Calculated properties

r²SCAN gives neutral antisite zinc on the platinum sublattice in ZnPt$_2$Sc (P4/mmm) (32-atom supercell, elemental reference states) a defect formation energy of 1.6 eV.
HSE gives a neutral yttrium interstitial in Y$_2$MgS$_3$ (P$\bar{3}$m1) (24-atom supercell, elemental reference states) (remark: doubtful: it includes the strain energy of another functional's geometry) a defect formation energy of 4.7 eV.
MACE-MPA-0+D3(BJ) (machine-learned potential) gives neutral antisite selenium on the tellurium sublattice (site 2 of 4) in ZnCd$_6$Se$_3$Te$_4$ (P1) (28-atom supercell, elemental reference states) a defect formation energy of -0.5 eV.
r²SCAN-L gives a neutral Ga-on-Pd antisite (13-fold site) in Pd4GaAl3 (R3) (32-atom cell, from the pure elements) (remark: doubtful: it includes the strain energy of another functional's geometry) a defect formation energy of 1.6 eV.
HSE gives a neutral Nb vacancy (site 2 of 2) in TiNb (I4/mmm) (32-atom cell, Ti-rich) (remark: doubtful: it includes the strain energy of another functional's geometry) a defect formation energy of 2.1 eV.
LDA predicts that a neutral nickel monovacancy in Bi$_2$NiO$_6$ (Pnnm) (36-atom supercell, elemental reference states) (remark: doubtful: it includes the strain energy of another functional's geometry) has a defect formation energy of 6.4 eV.
MACE-MPA-0 (machine-learned potential) predicts that a neutral Ir vacancy in Ir2RhGa6 (P-3m1) (36-atom cell, from the pure elements) has a defect formation energy of 1.2 eV.
MS-PBEl gives a neutral niobium monovacancy (site 1 of 2) in GaNb$_2$C (R3m) (28-atom supercell, elemental reference states) (remark: doubtful: it includes the strain energy of another functional's geometry) a defect formation energy of 3.7 eV.